Computed values

Calculations on Nb3TaC4 [No. 65] (under biaxial strain of +1% in the (001) plane) with GGA-PBE yield a mean atomic volume of 11 Å^3/atom. Calculations on rock-salt VN [No. 225] with r²SCAN yield a density of states within about 0.2 eV of the Fermi energy of 0.806 states/eV per atom and an average Fermi velocity of 4.421 10⁵ m/s. Calculations on In2Sc3N5 [No. 139] with SevenNet-0 (machine-learned potential) yield a Hill shear modulus of 100.5 GPa, an aggregate Young's modulus Y (VRH) of 256.7 GPa, an elastic stiffness constant C11 of 333.4 GPa, an elastic stiffness constant C12 of 99.94 GPa, an elastic stiffness constant C13 of 133.7 GPa and an elastic stiffness constant C33 of 323.0 GPa. Calculations on ScNa3F2Cl4 [No. 139] (lattice fixed to that of Na3ScF2Br4) with HSE03 yield a theoretical Eg of 5.3 eV. With LAK, we obtain for Mn2Na2AsSb [No. 99] a theoretical Eg of 0.7 eV. With rSCAN, we obtain for Pd2GeSi [Pmn21] (+1.5% biaxial strain in the (001) plane) a theoretical Eg of 0.0 eV. Calculations on Li2GeMoO6 [R-3] (+4.5% shear strain between [11-20] and [1-100]) with GGA-PBEsol yield a static dielectric constant κ of 52. Calculations on a sheet of BiSbSeTe2 (+2% biaxial strain in its plane) with GGA-PBEsol (remark: doubtful) yield an IP of 5.3 eV. Calculations on MgZnTe2 [P3m1] (+1.6% biaxial strain in the (0001) plane, other dimensions held) with GGA-PBEsol yield a theoretical Eg of 1.2 eV. Experiment gives Ni (Fm-3m) a saturation moment per atom of 0.6 μB (bulk). With GGA-PBEsol, we obtain for Ni a total magnetic moment per atom of 0.6 μB/atom. With PBE+U, we obtain for Pd6Gd2SrP6 [No. 71] a length of lattice vector a of 4.169 Å, a lattice parameter b of 9.876 Å and a c-axis lattice parameter of 12.59 Å. With GGA-PBEsol, we obtain for As2O5 [No. 43] (under biaxial strain of -1.2% in the (100) plane) an electron effective mass of 0.45 m₀.